First-principles data

Sc6TeO12 (R-3) / MACE-MPA-0+D3(BJ) (machine-learned potential) / volume 11.5 Å^3/atom
CaCuF5 (C2/c), substitutional O impurity at the F site (OF) (site 1 of 3), 10% O-doped / r²SCAN (remark: not the ground state; doubtful) / total spin magnetic moment of the cell 5 μB / highest spin magnetic moment among all atomic sites 1.224 μB